First-principles data

cadmium beryllium sulfide (Cd4BeS5) (space group I-4) by DFT-HSE06 => theoretical minimum direct band gap 2.60 eV, theoretical band gap in the presence of spin-orbit coupling 2.58 eV
Ag3S4Sb (space group I-42m) by DFT-HSE06 => theoretical minimum direct band gap 1.16 eV, theoretical band gap in the presence of spin-orbit coupling 1.14 eV, theoretical direct band gap with SOC 1.14 eV
rubidium silver titanium selenide (RbAg3TiSe4) (space group P-43m) by DFT-HSE06 => theoretical minimum direct band gap 2.77 eV, theoretical band gap in the presence of spin-orbit coupling 2.12 eV
potassium lithium plutonium oxide (KLi2Pu2O7) (space group C2/m) by DFT-HSE06 => theoretical minimum direct band gap 2.27 eV
C12H22BN (space group P2_1) by DFT-HSE06 => theoretical minimum direct band gap 7.75 eV, theoretical band gap in the presence of spin-orbit coupling 7.69 eV
strontium zirconium oxide (Sr2ZrO4) (space group Pbam) by GW (G₀W₀@r2SCAN) => theoretical minimum direct band gap 5.74 eV, quasi-particle pole strength at the valence band top 0.77, Z factor at the conduction band edge 0.83, theoretical band gap in the presence of spin-orbit coupling 5.74 eV, theoretical direct band gap with SOC 5.74 eV
C18H20MnN4O8 (space group P-1) by DFT-HSE06 => theoretical minimum direct band gap 2.11 eV
sodium uranium plutonium sulfide (Na2UPu2S6) (space group C2/m) by DFT-HSE06 => theoretical minimum direct band gap 2.35 eV
francium thallium molybdenum fluoride (Fr2TlMo3F12) (space group R-3m) by DFT-HSE06 => theoretical minimum direct band gap 3.39 eV
BaO9TeW2 (space group Pnma) by DFT-HSE06 => theoretical minimum direct band gap 4.29 eV, theoretical band gap in the presence of spin-orbit coupling 4.15 eV, theoretical direct band gap with SOC 4.21 eV
silver magnesium fluoride (Ag2MgF8) (space group P2_1/c) by DFT-HSE06 => theoretical minimum direct band gap 3.21 eV, theoretical band gap in the presence of spin-orbit coupling 3.17 eV
CsHgNbCl6 (space group P312) by r2SCAN+rVV10 => theoretical minimum direct band gap 1.31 eV, theoretical band gap in the presence of spin-orbit coupling 1.24 eV